DFT results

[r2SCAN+rVV10] unpassivated clean GaN(112̄0) surface, neutral C atom on N's site, surface supercell of 1.14 nm² (remark: this method missed its lab check): segregation energy from the fifth atomic layer to the top atomic layer (negative if favourable) = -0.88 eV, segregation energy from the fifth atomic layer to the second atomic layer (negative if favourable) = -0.26 eV, relative energy of the impurity in the third vs. the fifth atomic layer (negative if the third is more stable) = -0.18 eV, segregation energy from the fifth atomic layer to the fourth atomic layer (negative if favourable) = 0.00 eV
[RPBE//r2SCAN+rVV10] H-covered 4H-SiC(112̄0), neutral B atom on C's site, surface supercell of 1.07 nm² (remark: r2SCAN+rVV10 missed its lab check): segregation energy from the fifth atomic layer to the top atomic layer (negative if favourable) = -0.11 eV, segregation energy from the fifth atomic layer to the second atomic layer (negative if favourable) = -0.01 eV, relative energy of the impurity in the third vs. the fifth atomic layer (negative if the third is more stable) = 0.01 eV, segregation energy from the fifth atomic layer to the fourth atomic layer (negative if favourable) = -0.01 eV, segregation energy from the fifth atomic layer to the top atomic layer, with that site's H gone to the gas as ½ H2 (negative if favourable) = 0.26 eV